DFT results

At the HSE06 + SOC level, KMgSb (space group P4/nmm) shows an undoped electrical conductivity over relaxation time along the a axis at 900 K of 0.00028 ×10¹⁸ per Ω m s and a c-axis electrical conductivity per relaxation time σ/τ of the undoped material at 900 K of 2.8e-05 ×10¹⁸ per Ω m s.

At the HSE06 + SOC level, HgGeS (space group P3m1) shows an undoped electrical conductivity over relaxation time along the a axis at 600 K of 0.0026 ×10¹⁸ per Ω m s, an undoped electrical conductivity over relaxation time along the a axis at 900 K of 0.098 ×10¹⁸ per Ω m s, a c-axis electrical conductivity per relaxation time σ/τ of the undoped material at 600 K of 0.0028 ×10¹⁸ per Ω m s and a c-axis electrical conductivity per relaxation time σ/τ of the undoped material at 900 K of 0.094 ×10¹⁸ per Ω m s.

According to r2SCAN + SOC, BiS2 (space group P21) (remark: The undoped crystal's own electrons and holes change the coefficient by 10 μV/K or more up to 10¹⁸ per cm³ at 600 K and up to 10¹⁹ at 900 K, and the second set's often at heavier doping and lower temperature too. Those values, of which some even have their sign reversed, hang on the gap, and on giving electrons and holes the same relaxation time. r2SCAN usually makes a gap too narrow. HSE06 gives these bands a gap of 0.96 eV) has an undoped electrical conductivity over relaxation time at 600 K of 0.0083 ×10¹⁸ per Ω m s and an undoped electrical conductivity over relaxation time at 900 K of 0.15 ×10¹⁸ per Ω m s.

At the r2SCAN + SOC level, Ba3SnO (space group Imma) (remark: The undoped crystal's own electrons and holes change the coefficient by 10 μV/K or more up to 10¹⁹ per cm³ at 300 K, up to 10²⁰ at 600 K and up to 10²⁰ at 900 K, and the second set's often at heavier doping and lower temperature too. Those values hang on the gap, and on giving electrons and holes the same relaxation time. r2SCAN usually makes a gap too narrow. HSE06 gives these bands a gap of 0.02 eV) shows a c-axis electrical conductivity per relaxation time σ/τ of the undoped material at 300 K of 1.9 ×10¹⁸ per Ω m s, a c-axis electrical conductivity per relaxation time σ/τ of the undoped material at 600 K of 4.8 ×10¹⁸ per Ω m s and a c-axis electrical conductivity per relaxation time σ/τ of the undoped material at 900 K of 8.0 ×10¹⁸ per Ω m s.